First-principles data

formula, case, theory, remark, base-10 logarithm of the zero-point-corrected forward rate in s⁻¹ at 125 °C, base-10 logarithm of the zero-point-corrected forward rate in s⁻¹ at 400 °C, log10 of the ZPE-corrected reverse rate constant in s⁻¹ at 125 °C, log10 of the ZPE-corrected reverse rate constant in s⁻¹ at 400 °C
"As DB with one Al, one Ga and one In back bond near the Al₂O₃/As-terminated In₀.₅Ga₀.₅As(001) interface", "1.1 Å into the In0.5Ga0.5As from interface 1, the upper As-terminated (001) face of In0.5Ga0.5As against Al2O3, total charge 0, reaction: As-H + H′2 → As-H′ + HH′", HSE06 + transition-state theory with a kT/h prefactor, "one path at one site in one model; an end point may not be fully relaxed; more than one step, with one saddle converged; not checked against measurements", 3.7, 7.7, 3.7, 7.7